Computed values

ScVO3 (R-3), (11-20) surface, 5.1 Å film | DFT-PBEsol | E_vac − EF 3.63 eV
monoclinic AlGa4InSb6 (#8), (010)-oriented surface, 19.6 Å thick | MS0 | E_vac − E_VBM 4.67 eV
hexagonal N2WZn (#186), vanadium at the W position, 1 out of 8 | SG4 (remark: doubtful: it includes the strain energy of another functional's geometry) | ΔE_sub -0.54 eV
rhombohedral AuClCsRb (#160), (11-20)-oriented surface, 12.0 Å thick | DFT-HSE06 | specific surface energy 0.17 J/m²
monoclinic Cd2CuGaS4 (#8), (010)-oriented surface, 9.7 Å thick | HSE03 | calculated minimum direct band gap 1.753 eV
monoclinic In3La2Rh2 (#12) | r2SCAN+SOC | DOS within ~0.2 eV of EF 0.621 states/eV per atom
tetragonal Ag2KPSe4 (#121), (100)-oriented surface, 10.3 Å thick | DFT-HSE06 | average nearest-neighbor distance ⟨dNN⟩ 2.465 Å | vertical distance between the film's topmost and bottommost nuclei 9.772 Å | minimum interatomic distance 2.198 Å
tetragonal Cu6Ge2Y (#123), neutral V_Y center, 36 atoms/cell | DFT-HSE06 | DOS within ~0.4 eV of EF 0.254 states/eV per atom
triclinic S5Sc5Se (#2), Hf_Sc center (site 2 of 3), 1 out of 15 | DFT-HSE06 | ΔE_sub 1.46 eV
tetragonal Cs3O4Pt (#139), (100)-oriented surface, 13.5 Å thick | DFT-PBEsol | E_vac − EF 4.21 eV
triclinic ClF3O6Te4 (#1) | SevenNet-0+D3(BJ) (machine-learned potential) | K0 20 GPa
monoclinic Ga4In2Se3Te3 (#8), 2D form, layer number N = 1 | r2SCAN+D3(BJ) | average electron effective mass 0.26 m0
rhombohedral C3Ta3W (#160), (11-20)-oriented surface, 7.7 Å thick | DFT-HSE06 | DOS within ~0.2 eV of EF 0.345 states/eV per atom
BiIn3S6 (P21/m) | PET-OMat-S+D3(BJ) (machine-learned potential) | Hill shear modulus 20.80 GPa | VRH-averaged elastic modulus E 53.24 GPa | Poisson's ratio (Voigt–Reuss–Hill average) 0.280 | aggregate compressional wave velocity VP 3.543 km s⁻¹ | polycrystalline shear wave velocity 1.960 km s⁻¹ | Debye temperature from elastic constants 229.0 K
monoclinic ordered Pt2Al1.5In1.5 (#8) | DFT-PBEsol | DOS within ~0.4 eV of EF 0.203 states/eV per atom | enthalpy of mixing ΔH_mix from the P-3m1 end members Pt2In3 and Pt2Al3 26.56 meV/atom
Ba3SrTa2O9 (P63/m), neutral Ba vacancy (12-fold site), 30-atom cell | optB88-vdW | total magnetic moment per cell 1.996 μ_B | largest atomic spin magnetic moment 0.409 μ_B
rhombohedral ordered AlP0.5Sb0.5 (#160), neutral Al_Sb center (site 1 of 2), 72 atoms/cell | DFT-HSE06 (remark: doubtful) | total magnetic moment per cell 2 μ_B
tetragonal LaVO4 (I41/amd), Gd substituting for V, 1 in 6 | DFT-PBEsol | unit-cell parameter a 7.437 Å | c lattice constant 6.573 Å | average bond length at the dopant site (4 nearest neighbors) 2.099 Å | change in cell volume per atom 1.289 %
tetragonal AuPd2Sn (#123), Ga_Sn center, 1 out of 8 | DFT-PBEsol | DOS within ~0.4 eV of EF 0.469 states/eV per atom
tetragonal K3O4V (#121), (100)-oriented surface, 11.1 Å thick | DFT-PBEsol | E_vac − E_CBM 1.41 eV
trigonal ordered Hf0.5Ti1.5C (#164), neutral V_Hf center, 36 atoms/cell | DFT-HSE06 | DOS within ~0.4 eV of EF 0.473 states/eV per atom
orthorhombic ClLaSe (#62), (100)-oriented surface, 18.8 Å thick | HISS | calculated minimum direct band gap 2.436 eV
tetragonal ordered TiIn0.8Ga0.2 (#123) | SevenNet-0 (machine-learned potential) (remark: without LO-TO splitting) | highest optical phonon frequency at Γ 236 1/cm
Sr2SnO4 (Cmce), Na substituting for Sr, 1 in 8 | DFT-PBEsol | total magnetic moment per cell 1 μ_B | largest atomic spin magnetic moment 0.172 μ_B